At the r²SCAN with semicore states level, an O atom (bonded to 2 Ga and 1 Zn at 1.83 to 2.02 Å) in InGaZnO₄ in the amorphous phase (defect-free, quenched sample 4) (remark: such values missed their lab check; a learned potential made the glass) shows a ¹⁷O quadrupolar coupling constant C_Q of 6.09 MHz.